{"compound": "K2TiTeS2", "space_group": "Cmcm", "method": "r²SCAN+rVV10 shifted to the HSE06 gap", "direct absorption at 589 nm [per μm]": 20}
{"compound": "monoclinic Tl3La2NpSe6", "space_group": "C2/m, #12", "method": "r²SCAN+rVV10 shifted to the HSE06 gap", "direct absorption at 589 nm [per μm]": 0.00, "efficiency of an ideal solar cell 0.5 μm thick by direct absorption [%]": 19.4}
{"compound": "AgNbS4", "space_group": "P1", "method": "r²SCAN shifted to the HSE06 gap", "direct absorption at 589 nm [per μm]": 11}
{"compound": "monoclinic Li4RhTiO6", "space_group": "C2, #5", "method": "r²SCAN shifted to the HSE06 gap", "direct absorption at 589 nm [per μm]": 33}
{"compound": "(NH4)2C6O8N6", "space_group": "C2/m", "method": "r²SCAN+rVV10 shifted to the HSE06 gap", "direct absorption at 589 nm [per μm]": 9.8}
{"compound": "rhombohedral Sr6Rh5O15", "space_group": "R32, #155", "method": "r²SCAN shifted to the HSE06 gap", "direct absorption at 589 nm [per μm]": 52}
{"compound": "Rb2U2SnTe6", "space_group": "C2/m", "method": "r²SCAN+rVV10 shifted to the HSE06 gap", "direct absorption at 589 nm [per μm]": 23}
{"compound": "monoclinic CaBiO3", "space_group": "C2/m, #12", "method": "r²SCAN shifted to the HSE06 gap", "direct absorption at 589 nm [per μm]": 6.5}
{"compound": "triclinic Ag4PdF7", "space_group": "P1, #1", "method": "r²SCAN shifted to the HSE06 gap", "direct absorption at 589 nm [per μm]": 26}
{"compound": "monoclinic TlUCl4", "space_group": "C2/c, #15", "method": "r²SCAN+U shifted to the HSE06 gap", "direct absorption at 589 nm [per μm]": 2.1}
{"compound": "hexagonal Cs3NaOs2O9", "space_group": "P63/mmc, #194", "method": "r²SCAN shifted to the HSE06 gap", "direct absorption at 589 nm [per μm]": 5.8}
{"compound": "monoclinic AcIrH4", "space_group": "C2/c, #15", "method": "r²SCAN shifted to the HSE06 gap + spin-orbit coupling", "direct absorption at 589 nm [per μm]": 3.3}
{"compound": "rhombohedral MgIn2IrO6", "space_group": "R3, #146", "method": "r²SCAN shifted to the HSE06 gap", "direct absorption at 589 nm [per μm]": 33}
{"compound": "monoclinic Li4FeIrO6", "space_group": "C2, #5", "method": "r²SCAN+U shifted to the HSE06 gap", "direct absorption at 589 nm [per μm]": 21, "efficiency of an ideal solar cell 0.5 μm thick by direct absorption [%]": 30.0}
{"compound": "monoclinic Ag3OF2", "space_group": "C2/m, #12", "method": "r²SCAN shifted to the HSE06 gap", "direct absorption at 589 nm [per μm]": 42}
{"compound": "orthorhombic Cs8P2S", "space_group": "Immm, #71", "method": "r²SCAN+rVV10 shifted to the HSE06 gap", "direct absorption at 589 nm [per μm]": 25}